Task: estimate the HSE06@PBE result for the (110) face of cubic LaOF (F-43m) (8.2 Å thick film).
Answer: conduction band minimum below the vacuum level 0.80 eV